With hybrid DFT (HSE06), we obtain for substitutional Cd in diamond cubic elemental silicon (charge -1, spin 1/2, about Cs symmetry, nucleus: Si with 4 Si at 2.34 to 2.36 Å, 6.12 Å from the atom with the most spin) (remark: sensitive to the k-mesh; the isotropic part lacks core polarization) a ²⁹Si A-tensor principal component of least magnitude of -5.36 MHz, an intermediate-magnitude principal value of the ²⁹Si hyperfine tensor of -5.59 MHz and a ²⁹Si A-tensor eigenvalue of greatest magnitude of -14.0 MHz.